DFT results

compound, system, theory, remark, result
Si (elemental silicon), "C on a lattice site adjacent to Pt on a lattice site, charge -1, spin 1/2, about Cs symmetry, nucleus: Si with 1 Pt at 2.34 Å and 3 Si at 2.36 to 2.41 Å, 2.34 Å from the atom with the most spin, mean of 2 alike", hybrid DFT (HSE06), "rough, as it's sensitive to the k-mesh; the isotropic part lacks core polarization", ²⁹Si A-tensor principal component of least magnitude -22.1 MHz; median-magnitude eigenvalue of A(²⁹Si) -23.8 MHz; largest-magnitude principal value of the ²⁹Si hyperfine tensor -34.8 MHz
attack of HF(aq) that breaks the Si–N bond of SiF3-NHSiH3 (a cluster representing silicon nitride), "with 3 extra explicit water molecules and 1 M etchant, via an associative route", B3LYP-D4/C-PCM, this method missed its lab check; ωB97M-V's Si-N barriers are far below those from measured etch rates, Gibbs free energy increase at 25 °C between the two points that define the ωB97M-V barrier 42.2 kJ mol⁻¹
rearranged model of amorphous InGaZnO4 with OH termination in which bromine replaces 3.4 OH groups per square nanometer, "removal of one surface atom as ZnBr2(g), lateral cell area of 1.16 nm²", rev-vdW-DF2//r²SCAN+rVV10, "not checked against measurements; a rebuilt layer, which a real surface needn't reach; an upper bound; one patch of a glass that a learned potential made", "removal energy at the easiest site found, with any ligands taken from the surface 3.48 eV"
amorphous Al2O3/amorphous InGaZnO4 heterostructure, "O atom (bonded to 1 Ga at 1.87 Å, 2 Zn at 2.04 to 2.17 Å and 1 In at 2.17 Å; 3.5 Å from the defect's centre; 4.1 Å into the amorphous InGaZnO4 from the interface) at interstitial H (charge +1; 4.7 Å into the amorphous InGaZnO4 from the interface) in a stack", PBEsol ΔSCF on HSE06 geometries, atoms' shifts narrowly missed their lab check; one small model of the interface; includes a wider rearrangement of the stack; not converged with the cell's size, "defect-induced shift in the O 1s binding energy of the same atom 0.37 eV; O 1s ΔBE, initial-state part (with defect minus without, same atom) 0.39 eV"